Computed values

r2SCAN+rVV10 with HSE06 band edges gives the tetragonal Cu2WS4 (001)/trigonal SrMg2As2 (0001) interface a valence offset (film less substrate) of -1.91 eV and a conduction offset (film less substrate) of -1.47 eV.

r2SCAN+rVV10 with HSE06 band edges gives the rhombohedral Ba3As2O8 (0001)/rhombohedral Al2O3 (0001) interface a valence offset (film less substrate) of 0.00178 eV and a conduction offset (film less substrate) of -1.92 eV.

r2SCAN+rVV10 with HSE06 band edges predicts that Im-3m Nb(110) on Pm-3m CsCl(110) (remark: this method failed a lab check: a barrier's change between two metals on one substrate) has an electron barrier of 1.41 eV and a hole barrier of 5.18 eV.

r2SCAN+rVV10 with HSE06 band edges gives the orthorhombic MoO3 (100)/CsCl-type TlCl (100) interface a valence offset (film less substrate) of -2.63 eV and a conduction offset (film less substrate) of -1.70 eV.

r2SCAN+rVV10 gives a tetragonal InGaP2 (100) [zincblende (110)]/trigonal CaCd2Sb2 (0001) stack a work of separation of 0.815 J/m², a shortest distance across of 2.50 Å and an interface dipole of 0.564 eV.

r2SCAN+rVV10 with HSE06 band edges gives the cubic TaN (100)/cubic ScPtSb (100) contact (remark: this method failed a lab check: a barrier's change between two metals on one substrate) an electron barrier of 0.800 eV and a hole barrier of -0.0229 eV.

r2SCAN+rVV10 gives a hexagonal WSe2 (0001)/rhombohedral Bi2Te3 (0001) stack a work of separation of 0.262 J/m², a shortest distance across of 3.64 Å and an interface dipole of 0.00246 eV.

r2SCAN+rVV10 predicts that a fcc Au (110)/monoclinic Ba3P14 (10-1) stack, fit 3 (remark: this method failed a lab check: work of separation) has a work of separation of 0.942 J/m².

r2SCAN+rVV10 with HSE06 band edges gives the TiO2 (100) [P4_2/mnm]/tetragonal ThOTe (001) interface a valence offset (film less substrate) of -2.78 eV and a conduction offset (film less substrate) of 0.0538 eV.

r2SCAN+rVV10 with HSE06 band edges predicts that P42/mnm TaO2(110) on P42/mbc PdSe(100) (remark: this method failed a lab check: a barrier's change between two metals on one substrate) has an electron barrier of 0.124 eV and a hole barrier of 0.784 eV.

a dielectric-dependent hybrid with spin–orbit coupling gives the PbSnO3–LaScO3 heterointerface grown on PbSnO3(001) a hole barrier from the first layer into the second of 0.671 eV, a calculated first layer's gap of 3.00 eV and a calculated second layer's gap of 6.15 eV.

r2SCAN+rVV10 predicts that Si-terminated La2SiO5 (010) covered by Mo (110) has a spacing of 1.91 Å.